[r2SCAN+U] triclinic SrZnFe(PO4)2 (space group P-1): bulk modulus B = 89 GPa
[r2SCAN meta-GGA] V2S3 (space group P21/m): bulk modulus B = 74 GPa
[r2SCAN+U] monoclinic Ag2MgMnO4 (space group P2/m): bulk modulus B = 143 GPa
[r2SCAN meta-GGA] hexagonal Sc2Ni4P3 (space group P-62m): bulk modulus B = 173 GPa
[r2SCAN meta-GGA] tetragonal Ba12Sr3Ca (space group P4/mmm): bulk modulus B = 10 GPa
[r2SCAN meta-GGA] rhombohedral Ca2YNi9 (space group R-3m): bulk modulus B = 125 GPa
[r2SCAN meta-GGA] monoclinic NiIrS4 (space group P21/c): bulk modulus B = 122 GPa
[r2SCAN meta-GGA] tetragonal Pd2Au (space group I4/mmm): bulk modulus B = 175 GPa
[r2SCAN meta-GGA] Sc9MgIn2 (space group P4/mmm): bulk modulus B = 61 GPa
[r2SCAN meta-GGA] orthorhombic TaNb14Ir (space group Cmmm): bulk modulus B = 187 GPa
[r2SCAN meta-GGA] rhombohedral La8Rh3Au3N (space group R-3m): bulk modulus B = 60 GPa
[r2SCAN meta-GGA] monoclinic LaErS3 (space group P21/m): bulk modulus B = 80 GPa
[r2SCAN+rVV10] rhombohedral Hf3ZrS8 (space group R-3m): bulk modulus B = 37 GPa
[r2SCAN meta-GGA] tetragonal Fe2Pt3Au (space group P4/mmm): bulk modulus B = 205 GPa
[r2SCAN meta-GGA] monoclinic Ca6O5F (space group C2/m): bulk modulus B = 104 GPa
[r2SCAN+rVV10] tetragonal BaInBi2 (space group P4/mmm): bulk modulus B = 40 GPa